DFT results

According to DFT-LDA, PtPdGeSi (Pm) has a D(E) averaged from about 0.2 eV below to about 0.2 eV above EF of 0.294 states/eV per atom.
According to DFT (PBE), MgSSeZn (P3m1, no. 156) ((0001) in-plane biaxial strain of +2.4%) has an effective mass of electrons of 0.15 mₑ.
According to GW (G0W0@LDA), titanium dioxide (P42/nmc, no. 137) has a calculated electronic band gap of 3.9 eV. In experiments on TiO2 (phase not stated), the band gap is 3.0 eV (298 K).
According to DFT (PBEsol), ClCsGeI2 (Pmmm, no. 47) has a transverse sound velocity vt of the polycrystalline aggregate of 1.593 km s⁻¹ and a Debye temperature derived from elastic moduli of 159.8 K.
According to SevenNet-0 (machine-learned potential), N3O4Sc3Si2 (I-4m2, no. 119) has a lowest q = 0 optical phonon frequency ν_opt (minus sign if imaginary) of -175.0 cm⁻¹.
According to PET-OMat-S (machine-learned potential), CoPtPdMn (Pmmm) (remark: not the ground state) has a bulk modulus B of 139 GPa.
At the DFT (PBEsol) level, rutile ruthenium dioxide ((001) in-plane biaxial strain of -1%) shows a unit cell dimension a of 4.421 Å, a lattice parameter c of 3.117 Å, a density of 7.253 g cm⁻³, a nearest-neighbor distance averaged over all atoms of 1.921 Å, a smallest first-neighbour distance of ruthenium of 1.921 Å and a longest Ru–neighbour distance in the first coordination sphere of 1.970 Å. In the lab, unstrained RuO2 (tetragonal, P42/mnm) shows a = 4.49, c = 3.11 Å and a density of 6.97 g/cm³ (relative density).
According to PET-OMat-S+D3(BJ) (machine-learned potential), Cu2InGaO4 (Pnnm) (-1% biaxial strain in the (100) plane) has an E(ε) − E(0) of 2.376 meV/atom and a ⟨σ∥⟩ (tension positive) of -3.139 GPa.